Calculated properties

Ruddlesden-Popper Sr2MnO4
functional: r2SCAN meta-GGA
hole effective mass mh* harmonically averaged over directions: 2.244 m₀
maximum atom-resolved spin moment: 2.732 μ_B
observed: ordered moment = 2.42 μB (K2NiF4 type, for Mn, along c, neutron diffraction)

InGaSSe, sheet, -1% uniaxial strain along a shortest lattice vector
functional: PBEsol+D3(BJ)
hole effective mass mh* harmonically averaged over directions: 0.267 m₀
E_strained − E_unstrained: 0.626 meV atom⁻¹
uniaxial membrane stress (negative in compression): -0.662 N/m

BaTiO3 (space group C2221), +2.4% biaxial strain in the (001) plane, other dimensions held
functional: DFT (PBEsol)
hole effective mass mh* harmonically averaged over directions: 1.766 m₀
half-trace of the in-plane stress tensor (compression negative): 6.440 GPa

ordered Ga1.5Al0.5O3 (space group Cm), biaxially strained by -1% in the (010) plane
functional: DFT (PBEsol)
remark: doubtful
hole effective mass mh* harmonically averaged over directions: 3.140 m₀

Zn2SeTe (space group P3m1), -2.4% uniaxial strain along [0001]
functional: GLLB-SC
hole effective mass mh* harmonically averaged over directions: 0.299 m₀

Si3CO8 (space group C2), biaxially strained by +0.75% in the (001) plane
functional: PBE+D3
hole effective mass mh* harmonically averaged over directions: 2.173 m₀

GeSiO4 (space group P21), -1.5% biaxial strain in the (001) plane
functional: DFT (PBE)
remark: doubtful
hole effective mass mh* harmonically averaged over directions: 2.829 m₀

Sr2TiSnO6 (space group P4/mmm), on the lattice of Ba2TiSnO6
functional: PBEsol+U
remark: doubtful
hole effective mass mh* harmonically averaged over directions: 1.103 m₀